r²SCAN run on Pd1 Pt1 S2 (Pmmm), temperature: 300 finished: lattice thermal conductivity along c at 300 K by the Boltzmann equation in r2SCAN = 41.53 W/(m K)